DFT results

With optB88-vdW//rev-vdW-DF2, we obtain for the reaction Al(C2H5)3* → Al(C2H5)2* + C2H5* on Al/Sc-terminated Al3Sc(111) precovered with 6.9 Cl per nm² (1.16 nm² cell) (remark: the same calculation in rev-vdW-DF2 missed its lab check on clean surfaces' barriers; the layer rearranges into a higher form than its reference, and a lower one may exist) a forward barrier Ea,fwd, referenced to the adsorbed reactant of 0.46 eV.
With optB88-vdW//rev-vdW-DF2, we obtain for the dissociation of adsorbed CH3CH2I into adsorbed C2H5 and I on CH2CHCH2-precovered Rh(111) (3.0 CH2CHCH2 per nm²) (1.01 nm² cell) (remark: the same calculation in rev-vdW-DF2 missed its lab check on clean surfaces' barriers) a forward barrier Ea,fwd, referenced to the adsorbed reactant of 0.48 eV, a reverse reaction barrier with respect to separately adsorbed products of 1.84 eV and an ETS(covered) − ETS(clean), both relative to the gas phase of 0.41 eV.
Calculations on the reaction CH3C(CH3)OH* → CH3C(CH2)OH* + H* on W(110) with r2SCAN+rVV10//rev-vdW-DF2 (remark: the same calculation in rev-vdW-DF2 missed its lab check) yield a forward barrier Ea,fwd, referenced to the adsorbed reactant of 0.36 eV.
With RPBE//rev-vdW-DF2, we obtain for the reaction AlH3(N(CH3)3)* → AlH3* + N(CH3)3* on Al-terminated RuAl(100) precovered with 2.5 (EtCp) per nm² (1.61 nm² cell) (remark: the layer rearranges into a higher form than its reference, and a lower one may exist; the barrier may be too high, as the path starts above the reactants' lowest state; the search may have missed a lower arrangement of the layer; only an estimate, as no saddle converged; the reactant is unbound in this method, so this means little) a forward barrier Ea,fwd, referenced to the adsorbed reactant of 0.24 eV.